Calculations on Ag_6 cluster on the clean InP(110) surface (lowest-energy isomer identified, without surface reaction) with r2SCAN+rVV10 (remark: this method missed its lab check; may include a change of the surface itself; a larger cell may hold a lower, longer shape; rests on an intact structure that is metastable against reacting with the surface) yield a dissociation energy for loss of one atom as an isolated adatom of 0.55 eV.
Calculations on Ti_4 cluster supported on a WSe2 monolayer (lowest-energy isomer identified, without surface reaction) with DFT (PBEsol) (remark: the same calculation in r2SCAN+rVV10 missed its lab check; rests on an intact structure that is metastable against reacting with the surface) yield a dissociation energy for loss of one atom as an isolated adatom of 1.55 eV.
With RPBE, we obtain for an adsorbed Cu 3-mer on O-modified Mo(110) (2×1 adlayer, θ = 1/2, threefold-coordinated sites) (lowest-energy isomer identified, without surface reaction) (remark: the same calculation in r2SCAN+rVV10 missed its lab check; rests on an intact structure that is metastable against reacting with the surface) a dissociation energy for loss of one atom as an isolated adatom of 0.35 eV.
Calculations on a 4-atom Mo cluster on α-cristobalite SiO2(101) with 2.4 OSiMe3 and 2.4 OH per nm² (lowest form found, unreacted with the surface) with DFT (PBEsol) (remark: the same calculation in r2SCAN+rVV10 missed its lab check; an atom lies within the surface; may include a change of the surface itself; rests on an intact structure that is metastable against reacting with the surface; the program warned about an electronic state) yield a dissociation energy for loss of one atom as an isolated adatom of 5.05 eV.
With r2SCAN+rVV10, we obtain for W_6 cluster on the clean α-MoO3(010) surface (lowest-energy isomer identified, without surface reaction) (remark: this method missed its lab check; an atom lies within the surface; may include a change of the surface itself; includes the cost of raising sunken adatoms to the surface; rests on an intact structure that is metastable against reacting with the surface) a dissociation energy for loss of one atom as an isolated adatom of -1.68 eV.
With RPBE, we obtain for 5-atom iron cluster on the (0001) surface of ruthenium (lowest-energy isomer identified, without surface reaction) (remark: the same calculation in r2SCAN+rVV10 missed its lab check; a larger cell may hold a lower, longer shape; its magnetic state differs between methods) a dissociation energy for loss of one atom as an isolated adatom of 0.33 eV.
Calculations on Pt_5/O-TiN(111) (full O layer on the next N sites) (lowest-energy isomer identified, without surface reaction) with DFT (PBEsol) (remark: the same calculation in r2SCAN+rVV10 missed its lab check; a larger cell may hold a lower, longer shape; rests on an intact structure that is metastable against reacting with the surface; a cluster changed between flat and heaped in this method; an idealized termination; the flat form isn't level) yield a dissociation energy for loss of one atom as an isolated adatom of 2.52 eV.
With DFT (PBEsol), we obtain for a 4-atom Cu cluster on bare Si0.5Ge0.5(100), with buckled dimers (p(2×2)) (lowest-energy isomer identified, without surface reaction) (remark: the same calculation in r2SCAN+rVV10 missed its lab check; may include a change of the surface itself; an atom lies within the surface) a dissociation energy for loss of one atom as an isolated adatom of 0.77 eV.